Computed values

Task: estimate the r2SCAN meta-GGA result for MgIrAgZn [F-43m, #216].
Answer: elastic modulus c11 137 GPa, elastic modulus c12 135 GPa and elastic modulus c44 83.2 GPa

Q: What does r2SCAN meta-GGA give for MgZrZn6 [Amm2, #38]?
A: The elastic modulus c11 is 184 GPa, the elastic modulus c12 is 64.9 GPa, the elastic modulus c13 is 42.1 GPa, the elastic modulus c22 is 141 GPa, the elastic modulus c23 is 58.9 GPa and the elastic modulus c33 is 156 GPa.

Task: estimate the r2SCAN meta-GGA result for Sc4Sb2PS [P2/m, #10].
Answer: elastic modulus c46 15.0 GPa

Task: estimate the r2SCAN meta-GGA result for ZrZnIn [Amm2, #38].
Answer: elastic modulus c11 154 GPa, elastic modulus c12 78.4 GPa, elastic modulus c13 61.8 GPa, elastic modulus c22 146 GPa, elastic modulus c23 62.2 GPa and elastic modulus c33 173 GPa

Q: What does r2SCAN meta-GGA give for BN [F-43m]?
A: The elastic modulus c11 is 824 GPa, the elastic modulus c12 is 176 GPa and the elastic modulus c44 is 467 GPa.
When it is measured, the C11 is 820 GPa (cubic (c-BN)), the C12 is 190 GPa (cubic, 298 K) and the C44 is 480 GPa (cubic).

Task: estimate the r2SCAN meta-GGA result for Ba3Cu2O5 [Immm, #71].
Answer: elastic modulus c44 53.5 GPa, elastic modulus c55 35.9 GPa and elastic modulus c66 49.1 GPa

Task: estimate the r2SCAN meta-GGA result for Sc2Co5B4 [Fmmm].
Answer: elastic modulus c44 122 GPa, elastic modulus c55 127 GPa and elastic modulus c66 121 GPa

Q: What does r2SCAN meta-GGA give for Pd3Pt2Au [P4/mmm, #123]?
A: The elastic modulus c11 is 298 GPa, the elastic modulus c12 is 134 GPa, the elastic modulus c13 is 180 GPa, the elastic modulus c33 is 237 GPa, the elastic modulus c44 is 75.1 GPa and the elastic modulus c66 is 31.4 GPa.

Task: estimate the r2SCAN meta-GGA result for BaPdO3 [C2/m, #12].
Answer: elastic modulus c44 6.5 GPa, elastic modulus c55 22.6 GPa, elastic modulus c66 36.8 GPa, elastic modulus c15 17.3 GPa, elastic modulus c25 6.2 GPa and elastic modulus c35 -1.0 GPa

Q: What does r2SCAN meta-GGA give for Sr2Ru3O10 [P-1, #2]?
A: The elastic modulus c11 is 193 GPa, the elastic modulus c12 is 43.0 GPa, the elastic modulus c13 is 69.8 GPa, the elastic modulus c22 is 82.2 GPa, the elastic modulus c23 is 45.1 GPa and the elastic modulus c33 is 219 GPa.

Task: estimate the r²SCAN+U result for Mn3TeO6 [R-3].
Answer: elastic modulus c15 16.0 GPa

Task: estimate the r2SCAN meta-GGA result for In4Ga [P-1].
Answer: elastic modulus c44 9.6 GPa, elastic modulus c55 7.7 GPa, elastic modulus c66 9.2 GPa, elastic modulus c14 -0.4 GPa, elastic modulus c15 3.5 GPa and elastic modulus c16 3.7 GPa

Q: What does r²SCAN+rVV10 give for C11H18EuI2N4O3 [P-1]?
A: The elastic modulus c11 is 18.9 GPa, the elastic modulus c12 is 11.0 GPa, the elastic modulus c13 is 10.3 GPa, the elastic modulus c22 is 19.1 GPa, the elastic modulus c23 is 13.0 GPa and the elastic modulus c33 is 30.0 GPa.

Q: What does r²SCAN+U give for CrF3 [Pnma, #62]?
A: The elastic modulus c11 is 115 GPa, the elastic modulus c12 is -3.9 GPa, the elastic modulus c13 is 45.9 GPa, the elastic modulus c22 is 192 GPa, the elastic modulus c23 is -26.6 GPa and the elastic modulus c33 is 82.8 GPa.

Task: estimate the r2SCAN meta-GGA result for Sr2SnIrO6 [P21/c, #14].
Answer: elastic modulus c11 250 GPa, elastic modulus c12 144 GPa, elastic modulus c13 133 GPa, elastic modulus c22 244 GPa, elastic modulus c23 113 GPa and elastic modulus c33 283 GPa

Q: What does r2SCAN meta-GGA give for ScNiAl4 [Cmcm, #63]?
A: The elastic modulus c44 is 60.5 GPa, the elastic modulus c55 is 86.6 GPa and the elastic modulus c66 is 74.4 GPa.

Q: What does r2SCAN meta-GGA give for MgTi2C [P63/mmc, #194]?
A: The elastic modulus c11 is 243 GPa, the elastic modulus c12 is 75.5 GPa, the elastic modulus c13 is 27.9 GPa, the elastic modulus c33 is 195 GPa and the elastic modulus c44 is 14.2 GPa.

Q: What does r²SCAN+rVV10 give for C6H6N9Na3O3 [P-62c, #190]?
A: The elastic modulus c11 is 78.8 GPa, the elastic modulus c12 is 26.2 GPa, the elastic modulus c13 is 13.8 GPa, the elastic modulus c33 is 38.9 GPa and the elastic modulus c44 is 7.2 GPa.

Q: What does r²SCAN+rVV10 give for Sr6N2Te3 [R-3c, #167]?
A: The elastic modulus c11 is 84.5 GPa, the elastic modulus c12 is 25.7 GPa, the elastic modulus c13 is 17.0 GPa, the elastic modulus c33 is 102 GPa, the elastic modulus c44 is 23.8 GPa and the elastic modulus c14 is 1.5 GPa.

Task: estimate the r2SCAN meta-GGA result for ZrPdSi3 [P2/m].
Answer: elastic modulus c46 1.3 GPa

Task: estimate the r²SCAN+U result for MgCo3MnO8 [C2].
Answer: elastic modulus c11 349 GPa, elastic modulus c12 91.9 GPa, elastic modulus c13 39.9 GPa, elastic modulus c22 356 GPa, elastic modulus c23 42.9 GPa and elastic modulus c33 135 GPa

Task: estimate the r2SCAN meta-GGA result for BaGaAl3 [I4mm, #107].
Answer: elastic modulus c11 103 GPa, elastic modulus c12 26.3 GPa, elastic modulus c13 32.9 GPa, elastic modulus c33 110 GPa, elastic modulus c44 43.6 GPa and elastic modulus c66 42.9 GPa

Q: What does r²SCAN+rVV10 give for C13H15Cl2NO2 [P-1, #2]?
A: The elastic modulus c44 is 1.6 GPa, the elastic modulus c55 is 4.2 GPa, the elastic modulus c66 is 3.6 GPa, the elastic modulus c14 is 1.7 GPa, the elastic modulus c15 is 0.3 GPa and the elastic modulus c16 is -0.7 GPa.

Task: estimate the r2SCAN meta-GGA result for CoGaAl [Pnma, #62].
Answer: elastic modulus c44 61.4 GPa, elastic modulus c55 98.5 GPa and elastic modulus c66 66.1 GPa

Q: What does r2SCAN meta-GGA give for Y3Co8Sn4 [P63mc, #186]?
A: The elastic modulus c11 is 182 GPa, the elastic modulus c12 is 90.2 GPa, the elastic modulus c13 is 65.4 GPa, the elastic modulus c33 is 195 GPa and the elastic modulus c44 is 43.3 GPa.

Task: estimate the r2SCAN meta-GGA result for Mg3Pt2Cu [Cmmm, #65].
Answer: elastic modulus c44 80.5 GPa, elastic modulus c55 81.5 GPa and elastic modulus c66 9.8 GPa

Task: estimate the r2SCAN meta-GGA result for CaPd4In2Ga [R-3m].
Answer: elastic modulus c11 173 GPa, elastic modulus c12 93.7 GPa, elastic modulus c13 60.4 GPa, elastic modulus c33 47.8 GPa, elastic modulus c44 19.4 GPa and elastic modulus c14 -3.7 GPa

Task: estimate the r2SCAN meta-GGA result for Ba2AuAl2 [C2/c, #15].
Answer: elastic modulus c11 50.5 GPa, elastic modulus c12 20.2 GPa, elastic modulus c13 22.0 GPa, elastic modulus c22 62.7 GPa, elastic modulus c23 17.9 GPa and elastic modulus c33 88.3 GPa

Task: estimate the r2SCAN meta-GGA result for La3Cu2Au [P-3m1, #164].
Answer: elastic modulus c11 89.7 GPa, elastic modulus c12 48.5 GPa, elastic modulus c13 48.4 GPa, elastic modulus c33 79.0 GPa, elastic modulus c44 21.4 GPa and elastic modulus c14 0.1 GPa

Task: estimate the r²SCAN+U result for Mg3Mn4O7 [Immm, #71].
Answer: elastic modulus c11 279 GPa, elastic modulus c12 112 GPa, elastic modulus c13 79.6 GPa, elastic modulus c22 256 GPa, elastic modulus c23 117 GPa and elastic modulus c33 299 GPa

Q: What does r²SCAN+U give for SrVF5 [C2/c]?
A: The elastic modulus c46 is -10.8 GPa.

Q: What does r2SCAN meta-GGA give for V2NiAl [P4/mmm, #123] (remark: elastically unstable)?
A: The elastic modulus c11 is 164 GPa, the elastic modulus c12 is 188 GPa, the elastic modulus c13 is 101 GPa, the elastic modulus c33 is 239 GPa, the elastic modulus c44 is 110 GPa and the elastic modulus c66 is 104 GPa.